Calculated properties

transition-state theory on rev-vdW-DF2//r2SCAN+rVV10 gives SiH4 adsorbed on methylated amorphous SiO2 (a model of SiOCH), with 2.8 Si-CH3 and 1.4 OH per nm² (1.45 nm² cell, gas at 10 Pa) (remark: not checked against measurements; one patch of a glass that a learned potential made; the slab may have a lower form) a log10 of the equilibrium fractional coverage by the intact molecule, ignoring reactions (250 °C) of -7.5.